Computed values

Within DFT-r2SCAN, Ti₅AlPb₂ (space group P4/mmm, tetragonal) is found to have a heat of formation of -0.1 eV/atom.
Within r²SCAN+rVV10, a (001)-oriented MgCdTe₂ surface (space group I4̄2d, tetragonal) is found to have a surface energy σ of 0.5 J/m^2.
Within r²SCAN+rVV10, BaHg₂S₃ (space group C2, monoclinic) is found to have a net magnetization of 0.0 μB/atom.
Cu₂Sc₂O₅ (space group Pna2₁, orthorhombic) was studied in r²SCAN+U, where its computed band-gap energy equals 2.0 eV.
Ag7(SeO3)4 (space group P1) was studied in DFT-r2SCAN, where its net magnetization equals 0.0 μB/atom.
Zn₂SnSe₄ (space group I4̄, tetragonal) was studied in r²SCAN+rVV10, where its crystal density equals 5.35 g cm⁻³, its decomposition energy ΔEd (compound minus competing phases) equals 27 meV atom⁻¹ and its atomization energy per atom equals 3.16 eV/atom.
Li₂Ni₂₃O₂₄ (space group P2/m, monoclinic) was studied in r²SCANh (remark: the magnetic order is undecided), where its largest site-resolved magnetic moment equals 1.66 μ_B, its saturation magnetic polarisation Js equals 0.05 T and its min(E_non-FM) − EFM equals -114 meV per magnetic atom.
thorium ditelluride (ThTe₂) (space group Pnma, orthorhombic) was studied in DFT-HSE06, where its computed band-gap energy equals 0.5 eV.